First-principles data

- near-interface carbon interstitial in SiO2/4H-SiC(1-100), amorphous SiO2 side of interface 2, depth 1.0 Å, bound to 1 C and 3 Si in the +2 charge state, 1 C and 2 Si in the -2 state: HSE06 hybrid DFT (remark: one site in one model; this method missed its lab check) isotropic C-13 hyperfine coupling of the atom with the most spin (charge state +1) 452.4 MHz